surface reaction SiHCl₃(ads) → SiHCl₂(ads) + Cl(ads) on CoSi(100) (Co/Si termination, Co precoverage 20.5 nm⁻²), simulation cell of 1.17 nm² in the surface plane; optB88-vdW//rev-vdW-DF2 (remark: the same calculation in rev-vdW-DF2 missed its lab check on clean surfaces' barriers; an adsorbed state may be short-lived; further bonds break past the saddle); ETS − E(separately adsorbed products) 2.49 eV
fluorinated ZnO(101̄0) in the wurtzite structure, 11.9×10¹⁴ F/cm², ligand transfer F* + Sn(CH3)4 → CH3* + SnF(CH3)3, which hands CH3 to a top Zn atom (originally bonded to 4 F and 1 O), lateral cell area of 1.34 nm²; rev-vdW-DF2//r2SCAN+rVV10 (remark: not checked against measurements; the surface is metastable, as it has a lower form); E_ads before reaction (negative = bound) -0.37 eV; reaction energy from the separated reactants to the separated products 0.39 eV; reaction energy from the separated reactants to the adsorbed products, before desorption -0.40 eV; energy change on desorption of the gaseous product 0.79 eV; energy change of reaction at infinite separation of reactants and products, using the lowest-energy form of the surface found 0.16 eV
atomic H adsorbed on Al/Rh-terminated RhAl(110) precovered with 4.9 I per nm², 1.01 nm² cell; rev-vdW-DF2; shortest H–Rh bond length between adsorbate and surface 1.83 Å; shortest H–Al bond length between adsorbate and surface 1.93 Å
4H-SiC, gallium–scandium complex (Ga(Si)–Sc(Si)), 4H polytype, charge -1, spin 1/2, on the hexagonal site of Si and the quasi-cubic site of Si, about Cs symmetry, nucleus: Sc with 4 C at 2.10 to 2.17 Å, part of the defect, 2.12 Å from the atom with the most spin; r2SCAN on HSE06 geometries; spin-up minus spin-down electron count in the atom's Voronoi cell 0.105 electrons